{"formula": "amorphous In-Ga oxide (In:Ga = 1:5)", "case": "O atom (bonded to 3 Ga; 3.33 Å from the defect) at interstitial H (charge +1; as a hydroxyl; nearest metals Ga at 2.3 Å, Ga at 2.4 Å, Ga at 2.5 Å, Ga at 2.8 Å and Ga at 3.4 Å)", "xc": "LAK on r2SCAN geometries", "remark": "such values missed their lab check; a learned potential made the glass; includes a lasting rearrangement of the glass", "¹⁷O quadrupole coupling constant (C_Q) [MHz]": 4.88}
{"formula": "additional N atom in a-WSi₂", "case": "mean over cells, most stable site half filled in equilibrium with ideal N2 gas", "xc": "PBEsol on rescaled r2SCAN geometries", "remark": "not checked against measurements; a learned potential made the glass", "log₁₀(p/bar) of the gas at 25 °C": -20.5, "log₁₀(p/bar) of the gas at 100 °C": -14.5, "log₁₀(p/bar) of the gas at 400 °C": -3.9}
{"formula": "abstraction AlH(CH₃)₂(g) + NH₂(g) → AlH(CH₂)(CH₃)(g) + NH₃(g)", "xc": "ωB97X-D3(BJ)", "entropy of activation at 298 K and 1 bar (doublet pathway, from separated reactants) [J/(mol K)]": -157.9, "zero-point vibrational energy contribution to the enthalpy of activation from separated reactants along the doublet path [kJ/mol]": 4.7}
{"formula": "In-Ga-Zn oxide (amorphous, 4:2:3 metal atomic ratio)", "case": "In atom (bonded to 6 O; 3.82 Å from the defect) at an O vacancy holding one H (charge +1; as H on metal; the missing O was bonded to 1 In, 1 Ga and 1 Zn; nearest metals Ga at 2.0 Å, Zn at 2.0 Å, In at 2.2 Å, In at 3.2 Å and In at 3.3 Å)", "xc": "HSE06 on r2SCAN geometries", "remark": "such values missed their lab check, which had only other elements; a learned potential made the glass; includes a lasting rearrangement of the glass", "¹¹⁵In NMR quadrupolar coupling parameter C_Q [MHz]": 163}
{"formula": "bare W(110)", "case": "inhibitor layer of diethyl sulfide (bound by Et2S → C2H5S* + C2H5*), 1.48 nm² cell", "xc": "r2SCAN+rVV10", "remark": "this method missed its lab check on layers' densities and losses", "differential adsorption reaction energy per molecule, 0 → 0.7 molecules/nm² (negative = exothermic) [eV]": -3.65, "differential adsorption reaction energy per molecule, 0.7 → 1.3 molecules/nm² (negative = exothermic) [eV]": -3.65, "differential adsorption reaction energy per molecule, 1.3 → 2 molecules/nm² (negative = exothermic) [eV]": -3.35, "differential adsorption reaction energy per molecule, 2 → 2.7 molecules/nm² (negative = exothermic) [eV]": -2.54, "differential adsorption reaction energy per molecule, 2.7 → 3.4 molecules/nm² (negative = exothermic) [eV]": -0.93}
{"formula": "SiMe3(NHSiMe3) adsorbed on bare Cu(111)", "case": "coverage 0.67 per nm², intact", "xc": "r2SCAN+rVV10", "minimum H-Cu distance between adsorbate H and surface Cu [Å]": 2.30}
{"formula": "first transition state in the aqueous cleavage of the Si-H bond of SiH(SiH3)2-H (a cluster model of silicon) by OH⁻", "case": "no further explicit waters, etchant at 1 mol/L, associative path; at this point: Si-O forms", "xc": "ωB97M-V/SMD//B3LYP-D4", "bond order (Wiberg) of the Si–H linkage to the departing fragment": 0.96, "partial charge on the central Si from IAO population analysis [e]": 0.20, "intrinsic atomic orbital (IAO) charge of the departing hydrogen [e]": -0.12}
{"formula": "AlMe2Cl adsorbed on bare ZrN(100)", "case": "coverage 0.73 per nm², intact", "xc": "vdW-DF2", "minimum Cl-Zr distance between adsorbate Cl and surface Zr [Å]": 2.75}
{"formula": "fragmentation of gaseous LuCl₂⁺ to LuCl⁺ and a neutral Cl atom", "xc": "ωB97M-V//ωB97X-D3(BJ)", "remark": "not checked against measurements", "energy of dissociation at 0 K [eV]": 4.62}
{"formula": "gas-phase reaction Ta(N(CH3)2)5 → Ta(CH3NCH2)(N(CH3)2)3 + HN(CH3)2", "xc": "rev-vdW-DF2//PBE0-D3(BJ)", "remark": "the same calculation in ωB97M-V missed its lab check on main-group barriers", "enthalpy barrier at 298 K for one step [kJ/mol]": 122.5}
{"formula": "single Mn atom on Se-deficient freestanding monolayer 1H-MoSe₂, one Se atom removed from the top surface", "case": "where it lands from above, in a periodic sheet of 80 atoms", "xc": "r2SCAN+rVV10", "highest occupied level relative to vacuum on the atom side [eV]": -5.34, "lowest unoccupied molecular orbital (LUMO) energy with respect to the vacuum on the atom's side of the sheet [eV]": -4.11}
{"formula": "gas-phase dissociative electron attachment e⁻ + SiHEt → SiH + C2H5⁻", "xc": "CCSD(T)//ωB97X-D3(BJ)", "remark": "not checked against measurements", "thermochemical threshold at 0 K [eV]": 3.14}
{"formula": "periclase (MgO)", "case": "carbon-on-magnesium substitution, charge +2, C relaxed off the site, no free-carrier scattering, 1e20 defects/cm³", "xc": "PBEsol (partly with r2SCAN force constants) + T-matrix and Boltzmann transport", "remark": "the same calculation in r2SCAN missed its lab check on dopants that give free carriers; the defect's scattering is probably a little low", "mean phonon-defect scattering rate at 2 THz (force-constant perturbation only) [ns⁻¹]": 4.9, "mean phonon-defect scattering rate at 3 THz (force-constant perturbation only) [ns⁻¹]": 21, "mean phonon-defect scattering rate at 4 THz (force-constant perturbation only) [ns⁻¹]": 64, "mean phonon-defect scattering rate at 6 THz (force-constant perturbation only) [ns⁻¹]": 220, "mean phonon-defect scattering rate at 8 THz (force-constant perturbation only) [ns⁻¹]": 250, "mean phonon-defect scattering rate at 12 THz (force-constant perturbation only) [ns⁻¹]": 280}
{"formula": "gaseous ZrFCl", "case": "name: chlorofluorozirconium", "xc": "ωB97M-V//ωB97X-D3(BJ)", "remark": "not a one-electron transition, so may not be a spectrum's first strong band", "change in cation energy upon geometry optimization from the neutral structure [eV]": -0.16}
{"formula": "a free-standing (110) film of 4 cation layers cut from rutile (P42/mnm) TiO2", "case": "2×1 cell, with 1 NH3 taken up on each face per 38 Å² cell", "xc": "r2SCAN+rVV10", "remark": "not checked against measurements", "surface energy γ (mean of both faces, relative to the crystal and free NH3 at 0 K) [J/m^2]": 0.32}
{"formula": "gas-phase dissociative ionization e⁻ + Rh(NH2)(chd) → Rh(NH2) + chd⁺ + 2 e⁻", "case": "chd: 1,3-cyclohexadiene", "xc": "PBE0-D3(BJ)//ωB97X-D3(BJ)", "remark": "not checked against measurements", "thermochemical threshold at 0 K [eV]": 10.76}